Computed values

Within B3LYP, NaLa2RbTe4 (space group P2/m) is found to have a θ_D from elastic constants of 164.0 K.
Within GFN1-xTB (tight binding), ordered Ga0.2Al0.8As (space group I-4m2) is found to have a θ_D from elastic constants of 309.0 K.
Mg2Cd2S3Te (space group Cmmm) was studied in r²SCAN, where its θ_D from elastic constants equals 334.5 K.
LaY3O (space group P4/mmm) was studied in MACE-MPA-0 (machine-learned potential), where its θ_D from elastic constants equals 296.2 K.